Computed values

YRu3AlSi in P-6m2, neutral aluminum-on-yttrium antisite, calculated in a cell of 36 atoms by r²SCAN -> N(E) within ~0.4 eV of EF 0.818 states/eV per atom
Ba5Al5Pb in P-6m2, gallium substituting for aluminum (3-fold site), substituted fraction x = 1/15 by GGA-PBEsol -> N(E) within ~0.4 eV of EF 0.504 states/eV per atom